crystal & symmetry & method & result & expt. \\
\hline
Mn3F10 & P-1 & r²SCAN+U & density 3.41 g/cm³; energy above competing phases 27 meV/atom & - \\
CrMo2O6V & P1, No. 1 & r²SCAN+U & density 5.92 g/cm³; energy above competing phases 25 meV/atom & - \\
orthorhombic dicobalt silicide & Pnma, No. 62 & GGA-PBE & calculated band gap 0.0 eV & band gap 0 eV (metallic, no gap) \\
monoclinic P$_3$N$_5$H$_4$Br$_6$ & Cm, No. 8 & r²SCAN+D4 & density 2.94 g/cm³ & - \\
KMo2Br7 & Pmmn & r²SCAN+rVV10 & energy of formation -0.9 eV per atom & - \\
tetragonal cesium potassium lead fluoride Cs$_2$KPbF$_5$ & I4mm, No. 107 & r2SCAN meta-GGA & energy of formation -2.8 eV per atom & - \\
triclinic rubidium thallium tin selenide RbTlSn$_2$Se$_6$ & P1, No. 1 & r2SCAN meta-GGA & net moment 0.0 μB per atom & - \\
monoclinic FeSr$_2$SbO$_6$ & C2/m, No. 12 & r²SCAN+U & volume 12 Å³ per atom & - \\
monoclinic Mg$_4$SiTe$_6$ & Cc, No. 9 & r²SCANh & calculated least direct gap 1.59 eV; calculated band gap with spin-orbit coupling 1.51 eV; density 4.16 g/cm³; energy above competing phases 28 meV/atom & - \\
trigonal SnTe$_2$S$_6$ & P-3, No. 147 & r²SCAN+rVV10 & net moment 0.0 μB per atom & - \\
monoclinic lanthanum titanium niobium oxide LaTiNbO$_6$ & C2, No. 5 & r2SCAN meta-GGA & density 5.27 g/cm³; energy above competing phases 14 meV/atom; cohesive energy 6.95 eV/atom & - \\
monoclinic Cl$_2$·H$_2$O & P2$_1$, No. 4 & r²SCAN+D4 & density 1.79 g/cm³; energy above competing phases 26 meV/atom & - \\